Simulation summary

Task: estimate the PBEsol result for hcp Ag (space group P63/mmc) (+1% biaxial strain in the (0001) plane).
Answer: ρλ perpendicular to the c-axis 8.155 10⁻¹⁶ Ω m², bulk resistivity × MFP, c direction 8.650 10⁻¹⁶ Ω m² and average of the two in-plane principal stresses (tension taken as positive) 1.871 GPa

Task: estimate the PBEsol result for ScLa<sub>3</sub>N (space group Pm-3m).
Answer: theoretical density 6.000 g/cm3, mean nearest-neighbour (NN) spacing 2.754 Å, unit-cell edge length a 5.087 Å and mean distance between the scandium site and the 12 closest atoms 3.597 Å